{"formula": "K2GeAs2", "sg": "Ibam", "case": "neutral K vacancy, 30-atom cell, from the pure elements", "xc": "DFT (PBE)", "energy of formation [eV]": 1.78}
{"formula": "ordered Sn₀.₂₅Ge₀.₁₂₅Si₀.₆₂₅", "sg": "R3m, rhombohedral", "case": "neutral point defect Sn_Ge, 32 atoms per supercell, pure elements as reference", "xc": "PET-OMAD-S (machine-learned potential)", "energy of formation [eV]": 0.26}
{"formula": "ordered W₀.₅Mo₀.₅N", "sg": "P3m1, trigonal", "case": "neutral point defect Va_N (site 3 of 4), 32 atoms per supercell, pure elements as reference", "xc": "PW91", "remark": "doubtful: it includes the strain energy of another functional's geometry", "energy of formation [eV]": 1.50}
{"formula": "Mg₃S₂Se", "sg": "I4̄m2, tetragonal", "case": "neutral point defect Oᵢ, 30 atoms per supercell, pure elements as reference", "xc": "DFT (PBEsol)", "energy of formation [eV]": -0.82}
{"formula": "ordered Sn₀.₁₂₅Ge₀.₇₅Si₀.₁₂₅", "sg": "P3m1, trigonal", "case": "neutral point defect Ge_Si, 32 atoms per supercell, pure elements as reference", "xc": "PET-MAD-S 1.6 (machine-learned potential)", "energy of formation [eV]": -0.14}
{"formula": "Mg3PAs", "sg": "Pmm2", "case": "neutral As vacancy, 30-atom cell, from the pure elements", "xc": "PBE+D3", "remark": "doubtful: it includes the strain energy of another functional's geometry", "energy of formation [eV]": 3.44}
{"formula": "ordered Sn₀.₂₅Ge₀.₂₅Si₀.₅O₂", "sg": "Pm, monoclinic", "case": "neutral point defect Ge_Si (site 2 of 2), 48 atoms per supercell, pure elements as reference", "xc": "r2SCAN meta-GGA", "remark": "doubtful", "energy of formation [eV]": 2.89}
{"formula": "Ge₅Si₂C", "sg": "P3m1, trigonal", "case": "neutral point defect Va_C, 32 atoms per supercell, pure elements as reference", "xc": "DFT (PBEsol)", "energy of formation [eV]": -2.00}
{"formula": "CuBiOTe", "sg": "P4/nmm", "case": "neutral Te-on-Bi antisite, 32-atom cell, from the pure elements", "xc": "PET-MAD-S 1.6 (machine-learned potential)", "energy of formation [eV]": 2.32}
{"formula": "ordered Hf₀.₅Ti₀.₅S₂", "sg": "Pc, monoclinic", "case": "neutral point defect Hf_Ti, 24 atoms per supercell, pure elements as reference", "xc": "DFT (PBE)", "energy of formation [eV]": -0.99}
{"formula": "WMoS4", "sg": "P-3m1", "case": "neutral W-on-Mo antisite, 48-atom cell, from the pure elements", "xc": "r2SCAN meta-GGA", "remark": "doubtful: it includes the strain energy of another functional's geometry", "energy of formation [eV]": 0.25}
{"formula": "Ru₂TaTi", "sg": "P4/mmm, tetragonal", "case": "neutral point defect Va_Ta, 32 atoms per supercell, pure elements as reference", "xc": "DFT (PBEsol)", "energy of formation [eV]": 1.29}